DFT results

InGa₂AlO₆ in #146, Mg_Al, 1/4 substitution | DFT (PBE) | calculated maximum bandgap in the neighbourhood of the Fermi energy 2.445 eV | calculated energy of the lowest unoccupied state relative to the highest occupied state 0.000 eV
S in P3121, Sb substituting for S, 1 in 27 | r2SCANh (remark: doubtful) | calculated maximum bandgap in the neighbourhood of the Fermi energy 1.883 eV [experiment: undoped S (Fddd): band gap = 2.5 eV]